adsorbate-free Pt(111), surface Pt atom (bonded to 9 Pt, and to C of the adsorbate; 0.1 Å above the adsorbate-free surface's top heavy atom; one of 2 alike) beside the adsorbed product of the step Ni(CO)4 → Ni(CO)3* + CO*, surface coverage 0.94 nm⁻² / r2SCAN ΔSCF on r2SCAN+rVV10 geometries (remark: its lab check passed, but had no case like this; the program warned about the relaxation's electronic state; the product may have lower forms) / E<sub>B</sub>(Pt 4f7/2) (E<sub>F</sub> = 0, calibrated to one experimental line): 71.23 eV / E<sub>B</sub>(Pt 4f7/2) − E<sub>B</sub>(substrate Pt 4f7/2): 0.17 eV / Pt 4f7/2 core-level shift excluding final-state screening, relative to the same line of the substrate: -0.17 eV / final-state term of ΔE<sub>B</sub>(Pt 4f7/2) relative to the substrate peak: 0.34 eV